Simulation summary

r2SCAN+rVV10 and r2SCAN gives Zn<sub>3</sub>MgTe<sub>4</sub> [I-42m] a mean longitudinal polar phonon of 27 meV. DFT-r2SCAN predicts that Al<sub>2</sub>InN<sub>3</sub> [Cmc2<sub>1</sub>] has a mean longitudinal polar phonon of 89 meV. DFT-r2SCAN predicts that Zn<sub>3</sub>GeTe<sub>2</sub>F<sub>6</sub> [C2] has a mean longitudinal polar phonon of 30 meV. r2SCAN+rVV10 and r2SCAN predicts that CuLaSrTe<sub>2</sub>Se [Cmcm] has a mean longitudinal polar phonon of 20 meV. r2SCAN+rVV10 and r2SCAN predicts that DySBr [Pmmn] has a mean longitudinal polar phonon of 29 meV. r2SCAN+rVV10 and r2SCAN gives BaGe<sub>2</sub>As<sub>2</sub> [P4<sub>2</sub>mc] a mean longitudinal polar phonon of 17 meV. DFT-r2SCAN predicts that ZnBiO<sub>3</sub> [R3] has a mean longitudinal polar phonon of 54 meV. r2SCAN+rVV10 and r2SCAN gives CsNdCdTe3 [Cmcm] a mean longitudinal polar phonon of 17 meV. DFT-r2SCAN gives Al<sub>2</sub>AsP [P-4m2] a mean longitudinal polar phonon of 56 meV. r2SCAN+rVV10 and r2SCAN gives silver aluminum selenide (AgAlSe<sub>2</sub>) [P-4m2] a mean longitudinal polar phonon of 35 meV. r2SCAN+rVV10 and r2SCAN gives CuLaBaSe<sub>3</sub> [Pnma] a mean longitudinal polar phonon of 22 meV. DFT-r2SCAN predicts that AgPS [Pnma] has a mean longitudinal polar phonon of 19 meV. r2SCAN+rVV10 and r2SCAN gives AlBiBa<sub>2</sub>Se<sub>5</sub> [Cmc2<sub>1</sub>] a mean longitudinal polar phonon of 19 meV. DFT-r2SCAN gives Ga<sub>7</sub>InAs<sub>8</sub> [F-43m] a mean longitudinal polar phonon of 34 meV. r2SCAN+rVV10 and r2SCAN gives SrBa<sub>8</sub>Sb<sub>6</sub> [R-3] a mean longitudinal polar phonon of 16 meV. r2SCAN+rVV10 and r2SCAN gives rock-salt cesium hydride a mean longitudinal polar phonon of 90 meV. DFT-r2SCAN predicts that VCu<sub>3</sub>TeS<sub>3</sub> [R3m] has a mean longitudinal polar phonon of 36 meV. r2SCAN+rVV10 and r2SCAN gives ZnMgSe<sub>2</sub> [Pnma] a mean longitudinal polar phonon of 33 meV. DFT-r2SCAN predicts that NdOBr [P4/nmm] has a mean longitudinal polar phonon of 36 meV. DFT-r2SCAN gives Cu<sub>2</sub>P<sub>7</sub> [C2/m] a mean longitudinal polar phonon of 31 meV. DFT-r2SCAN predicts that InBi<sub>2</sub>O<sub>4</sub>F [C2/m] has a mean longitudinal polar phonon of 52 meV. r2SCAN+rVV10 and r2SCAN predicts that DyAgTe2 [P-421m] has a mean longitudinal polar phonon of 18 meV. DFT-r2SCAN predicts that tantalum nitride (TaN) [I4<sub>1</sub>md] has a mean longitudinal polar phonon of 68 meV. DFT-r2SCAN predicts that SnNb2O6 [C2/c] has a mean longitudinal polar phonon of 65 meV. r2SCAN+rVV10 and r2SCAN predicts that La<sub>3</sub>AsS<sub>6</sub> [Cmc2<sub>1</sub>] has a mean longitudinal polar phonon of 35 meV. r2SCAN+rVV10 and r2SCAN predicts that palladium(II) bromide (PdBr<sub>2</sub>) [C2/c] has a mean longitudinal polar phonon of 25 meV. DFT-r2SCAN gives PbB4O7 [Pmn21] a mean longitudinal polar phonon of 59 meV. r2SCAN+rVV10 and r2SCAN predicts that monoclinic germanium phosphide [C2/m] has a mean longitudinal polar phonon of 37 meV. DFT-r2SCAN predicts that MgCaSe<sub>2</sub> [R-3m] has a mean longitudinal polar phonon of 36 meV. r2SCAN+rVV10 and r2SCAN gives CaSrSeS [R3m] a mean longitudinal polar phonon of 34 meV. r2SCAN+rVV10 and r2SCAN gives Ta<sub>3</sub>In<sub>2</sub>Cl<sub>9</sub> [C2/m] a mean longitudinal polar phonon of 16 meV. DFT-r2SCAN gives KNiIO6 [P312] a mean longitudinal polar phonon of 46 meV.